K2AlF5 in P4/mmm, Hg substituting for Al, 1 in 4 | PBE+D3(BJ) | total magnetization of the cell 1 μ_B | largest atomic spin magnetic moment 0.260 μ_B
α-GaN(11-20) surface, 8.0 Å thick | PBEsol | EA 4.2 eV; vs experimental value: GaN (P63mc): electron affinity 4.11 eV (n-type)
TaSTe(001) surface in F-43m, 16.0 Å thick | LDA (remark: doubtful: it includes the strain energy of another functional's geometry) | γ_surf 0.6 J/m²
Cu2Sb-type MnAlGe in P4/nmm, (100) surface, 3.8 Å film | PBEsol | net magnetic moment μ 1.0 μB/atom